formula, system, theory, remark, result
reaction HCl + Sn(OH)3(OSnF(OH)2) → SnFCl(OH)2 + Sn(OH)4 in aqueous solution, "non-ionized species at 1 mol·L⁻¹ in pure water, solvent not modeled explicitly", DLPNO-CCSD(T)/CBS//B3LYP-D4 plus ωB97M-V/SMD solvation, checked against only a few measurements, ΔG_rxn at 25 °C -53.9 kJ mol⁻¹
the aqueous reaction H3PO4 + Hf(OH)3(NHHfF3) → P(O)(OH)2(OHfF3) + Hf(OH)3(NH2), "undissociated molecules at 1 mol/L in pure water, no explicit solvent", ωB97M-V/C-PCM//B3LYP-D4, checked against only a few measurements, ΔG_rxn at 25 °C -53.9 kJ mol⁻¹
process SiH2F(SiH3) + H2O2 → H2O + SiHF(OH)(SiH3) in the aqueous phase, "non-ionized species at 1 mol·L⁻¹ in pure water, solvent not modeled explicitly", ωB97M-V/SMD//B3LYP-D4, checked against only a few measurements, ΔG_rxn at 25 °C -438.5 kJ mol⁻¹; electronic energy change of the reaction -456.8 kJ mol⁻¹
reaction H2O + Al(NH2)2(NH3)(NHAl(NH2)2(NH3)) → Al(OH)(NH2)2(NH3) + Al(NH2)3(NH3) in aqueous solution, "non-ionized species at 1 mol·L⁻¹ in pure water, solvent not modeled explicitly", r2SCAN-D4/SMD//B3LYP-D4, checked against only a few measurements, ΔG_rxn at 25 °C -48.8 kJ mol⁻¹
aqueous reaction HF + H10F2N4Si4 (SMILES F[Si]1(F)N[SiH2]N[SiH2]N[SiH2]N1) → SiF3(NHSiH2NHSiH2NHSiH2NH2), "non-ionized species at 1 mol·L⁻¹ in pure water, solvent not modeled explicitly", PBE0-D3(BJ)/SMD//B3LYP-D4, checked against only a few measurements; the continuum hydrates HF too weakly, ΔG_rxn at 25 °C -31.0 kJ mol⁻¹
process Si(NH2)3(SiH3) + H2O2 → Si(NH2)3(OSiH3) + H2O in the aqueous phase, "non-ionized species at 1 mol·L⁻¹ in pure water, solvent not modeled explicitly", ωB97M-V/SMD//B3LYP-D4, checked against only a few measurements, ΔG_rxn at 25 °C -547.3 kJ mol⁻¹; electronic energy change of the reaction -570.3 kJ mol⁻¹
the aqueous reaction S(O)2(OH)(OOH) + SiH2(OH)(AsH2) → H2SO4 + SiH2(OH)(OAsH2), "undissociated molecules at 1 mol/L in pure water, no explicit solvent", LC-ωPBE-D3(BJ)/SMD//B3LYP-D4, checked against only a few measurements, ΔG_rxn at 25 °C -405.2 kJ mol⁻¹
process H2O2 + Si(OH)3(OBF2) → BF2(OOH) + Si(OH)4 in the aqueous phase, "non-ionized species at 1 mol·L⁻¹ in pure water, solvent not modeled explicitly", LC-ωPBE-D3(BJ)/SMD//B3LYP-D4, checked against only a few measurements, ΔG_rxn at 25 °C 14.1 kJ mol⁻¹
the aqueous reaction H2O2 + Al(OH)2(OAlCl2(H2O))(H2O) → AlCl2(OOH)(H2O) + Al(OH)3(H2O), "undissociated molecules at 1 mol/L in pure water, no explicit solvent", LC-ωPBE-D3(BJ)/SMD//B3LYP-D4, checked against only a few measurements, ΔG_rxn at 25 °C 63.2 kJ mol⁻¹
the aqueous reaction H2O2 + SiF(OH)2(CH2SiH3) → H2O + SiF(OH)2(OCH2SiH3), "undissociated molecules at 1 mol/L in pure water, no explicit solvent", ωB97M-V/SMD//B3LYP-D4, checked against only a few measurements, ΔG_rxn at 25 °C -299.1 kJ mol⁻¹; electronic energy change of the reaction -317.2 kJ mol⁻¹
the aqueous reaction H2O + H16GeO2Si9 (SMILES O[Si]1(O)[SiH]2[SiH2][SiH]3[SiH2][SiH]([SiH2]2)[SiH2][GeH]1[SiH2]3) → H18GeO3Si9 (SMILES O[Si](O)(O)[SiH]1[SiH2][SiH]2[SiH2][GeH2][SiH2][SiH]([SiH2]2)[SiH2]1), "undissociated molecules at 1 mol/L in pure water, no explicit solvent", ωB97M-V/C-PCM//B3LYP-D4, checked against only a few measurements, ΔG_rxn at 25 °C -62.3 kJ mol⁻¹
reaction HCl + W(O)2(OH)(NHW(O)2(OH)) → W(O)2(OH)(NH2) + W(O)2Cl(OH) in aqueous solution, "non-ionized species at 1 mol·L⁻¹ in pure water, solvent not modeled explicitly", r2SCAN-D4/SMD//B3LYP-D4, checked against only a few measurements, ΔG_rxn at 25 °C -62.7 kJ mol⁻¹
process HF + Si(OH)(GeH3)2(SiH3) → SiF(OH)(GeH3)(SiH3) + GeH4 in the aqueous phase, "non-ionized species at 1 mol·L⁻¹ in pure water, solvent not modeled explicitly", PBE0-D3(BJ)/SMD//B3LYP-D4, checked against only a few measurements; the continuum hydrates HF too weakly, ΔG_rxn at 25 °C -98.6 kJ mol⁻¹
process CH3C(O)OOH + SiH3(CH3) → CH3COOH + SiH2(OH)(CH3) in the aqueous phase, "non-ionized species at 1 mol·L⁻¹ in pure water, solvent not modeled explicitly", ωB97M-V/SMD//B3LYP-D4, checked against only a few measurements, ΔG_rxn at 25 °C -426.7 kJ mol⁻¹; electronic energy change of the reaction -434.5 kJ mol⁻¹
the aqueous reaction H2O2 + H16GeOSi9 (SMILES [OH][Ge]12[SiH2][SiH]3[SiH2][SiH]([SiH2][SiH]([SiH2]3)[SiH2]1)[SiH2]2) → H2O + H16GeO2Si9 (SMILES [OH][Ge]12[O][SiH2][SiH]3[SiH2][SiH]([SiH2][SiH]([SiH2]3)[SiH2]1)[SiH2]2), "undissociated molecules at 1 mol/L in pure water, no explicit solvent", LC-ωPBE-D3(BJ)/SMD//B3LYP-D4, checked against only a few measurements, ΔG_rxn at 25 °C -414.2 kJ mol⁻¹
the aqueous reaction S(O)2(OH)(OOH) + SiH2(OH)(SbH2) → H2SO4 + SiH2(OH)(OSbH2), "undissociated molecules at 1 mol/L in pure water, no explicit solvent", LC-ωPBE-D3(BJ)/SMD//B3LYP-D4, checked against only a few measurements, ΔG_rxn at 25 °C -442.8 kJ mol⁻¹
conversion of Ga(OH)2(NHGaF(OH)(H2O))(H2O) into Ga(OH)2(NH2)(H2O) and GaFCl(OH)(H2O) by reaction with HCl in water, "non-ionized species at 1 mol·L⁻¹ in pure water, solvent not modeled explicitly", LC-ωPBE-D3(BJ)/SMD//B3LYP-D4, checked against only a few measurements, ΔG_rxn at 25 °C -60.7 kJ mol⁻¹
the aqueous reaction NH2OH + GeH(OH)(SiH3)2 → GeH(OH)(ONH2)(SiH3) + SiH4, "undissociated molecules at 1 mol/L in pure water, no explicit solvent", PBE0-D3(BJ)/SMD//B3LYP-D4, checked against only a few measurements, ΔG_rxn at 25 °C -8.4 kJ mol⁻¹
aqueous reaction H3PO4 + H8O13Si8 (SMILES O[Si]12O[SiH]3O[SiH]4O[SiH]5O[SiH](O3)O[SiH](O[SiH](O5)O[SiH](O4)O1)O2) → H2O + H9O16PSi8 (SMILES O=P(O)(O)O[Si]12O[SiH]3O[SiH]4O[SiH]5O[SiH](O3)O[SiH](O[SiH](O5)O[SiH](O4)O1)O2), "non-ionized species at 1 mol·L⁻¹ in pure water, solvent not modeled explicitly", PBE0-D3(BJ)/SMD//B3LYP-D4, checked against only a few measurements, ΔG_rxn at 25 °C 13.7 kJ mol⁻¹
process SiF2(NH2)(NHSiH3) + H2O2 → SiH3(NH2) + SiF2(NH2)(OOH) in the aqueous phase, "non-ionized species at 1 mol·L⁻¹ in pure water, solvent not modeled explicitly", PBE0-D3(BJ)/SMD//B3LYP-D4, checked against only a few measurements, ΔG_rxn at 25 °C 1.0 kJ mol⁻¹
process HF + Si(NH2)(SiH3)2(NHSiH3) → SiH3(NH2) + SiF(NH2)(SiH3)2 in the aqueous phase, "non-ionized species at 1 mol·L⁻¹ in pure water, solvent not modeled explicitly", ωB97M-V/SMD//B3LYP-D4, checked against only a few measurements; the continuum hydrates HF too weakly, ΔG_rxn at 25 °C -75.0 kJ mol⁻¹; electronic energy change of the reaction -66.9 kJ mol⁻¹
process HCl + Ge(OH)(SiH3)3 → H2O + GeCl(SiH3)3 in the aqueous phase, "non-ionized species at 1 mol·L⁻¹ in pure water, solvent not modeled explicitly", ωB97M-V/C-PCM//B3LYP-D4, checked against only a few measurements, ΔG_rxn at 25 °C -59.2 kJ mol⁻¹
process Si(NH2)3(NHSiF3) + H2O → Si(NH2)4 + SiF3(OH) in the aqueous phase, "non-ionized species at 1 mol·L⁻¹ in pure water, solvent not modeled explicitly", ωB97M-V/SMD//B3LYP-D4, checked against only a few measurements, ΔG_rxn at 25 °C -18.7 kJ mol⁻¹; electronic energy change of the reaction -0.2 kJ mol⁻¹
the aqueous reaction H2O + Hf(OH)3(NH2) → NH3 + Hf(OH)4, "undissociated molecules at 1 mol/L in pure water, no explicit solvent", LC-ωPBE-D3(BJ)/SMD//B3LYP-D4, checked against only a few measurements, ΔG_rxn at 25 °C -71.9 kJ mol⁻¹
reaction HF + SiF3(OAl(OH)2(H2O)) → SiF4 + Al(OH)3(H2O) in aqueous solution, "non-ionized species at 1 mol·L⁻¹ in pure water, solvent not modeled explicitly", PBE0-D3(BJ)/SMD//B3LYP-D4, checked against only a few measurements; the continuum hydrates HF too weakly, ΔG_rxn at 25 °C 17.3 kJ mol⁻¹
process H2O2 + SiH2(OH)(GeH3) → H2O + SiH(OH)2(GeH3) in the aqueous phase, "non-ionized species at 1 mol·L⁻¹ in pure water, solvent not modeled explicitly", ωB97M-V/C-PCM//B3LYP-D4, checked against only a few measurements, ΔG_rxn at 25 °C -434.9 kJ mol⁻¹
process HF + Cd(OH)(SH)(H2O)2 → H2S + CdF(OH)(H2O)2 in the aqueous phase, "non-ionized species at 1 mol·L⁻¹ in pure water, solvent not modeled explicitly", DLPNO-CCSD(T)/CBS//B3LYP-D4 plus ωB97M-V/SMD solvation, checked against only a few measurements; the continuum hydrates HF too weakly, ΔG_rxn at 25 °C 27.2 kJ mol⁻¹
the aqueous reaction H3PO4 + Al(OH)2(NH2)(H2O) → NH3 + P(O)(OH)2(OAl(OH)2(H2O)), "undissociated molecules at 1 mol/L in pure water, no explicit solvent", PBE0-D3(BJ)/SMD//B3LYP-D4, checked against only a few measurements, ΔG_rxn at 25 °C -11.6 kJ mol⁻¹
process SiF3(SiH3) + NH2OH → SiF3(ONH2) + SiH4 in the aqueous phase, "non-ionized species at 1 mol·L⁻¹ in pure water, solvent not modeled explicitly", r2SCAN-D4/SMD//B3LYP-D4, checked against only a few measurements, ΔG_rxn at 25 °C -100.8 kJ mol⁻¹
the aqueous reaction NH2OH + H14Si9 (SMILES [SiH2]1[SiH]2[SiH2][SiH]3[SiH2][SiH]1[SiH2][SiH]3[SiH2]2) → H15NOSi9 (SMILES NO[Si]12[SiH2][SiH]3[SiH2][SiH]([SiH2][SiH]1[SiH2]3)[SiH2]2) + H2, "undissociated molecules at 1 mol/L in pure water, no explicit solvent", LC-ωPBE-D3(BJ)/SMD//B3LYP-D4, checked against only a few measurements, ΔG_rxn at 25 °C -25.0 kJ mol⁻¹
process SiF3(SiH2CH3) + HF → SiH3(CH3) + SiF4 in the aqueous phase, "non-ionized species at 1 mol·L⁻¹ in pure water, solvent not modeled explicitly", ωB97M-V/C-PCM//B3LYP-D4, checked against only a few measurements, ΔG_rxn at 25 °C -132.8 kJ mol⁻¹
reaction H2O + Si(OH)3(OSi(OSiH3)3) → Si(OH)4 + Si(OH)(OSiH3)3 in aqueous solution, "non-ionized species at 1 mol·L⁻¹ in pure water, solvent not modeled explicitly", r2SCAN-D4/SMD//B3LYP-D4, checked against only a few measurements, ΔG_rxn at 25 °C 3.6 kJ mol⁻¹